Computed values

formula; case; functional; remark; Arrhenius activation energy of molecular desorption (250 °C) [eV]; log10 of the rate constant of molecular desorption in s⁻¹ (150 °C); log10 of the rate constant of molecular desorption in s⁻¹ (250 °C); log10 of the rate constant of molecular desorption in s⁻¹ (350 °C); log10 of the rate constant of molecular desorption in s⁻¹ (450 °C)
amorphous SiO₂ film surface with an areal OH density of 4.1/nm²; AlCl3 adsorbed, cell footprint 1.45 nm²; transition-state theory on rev-vdW-DF2//r²SCAN+rVV10; "not checked against measurements; one patch of a glass that a learned potential made; the reference surface relaxed to a lower form; the slab has a lower form"; 1.59; -1.8; 1.8; 4.3; 6.0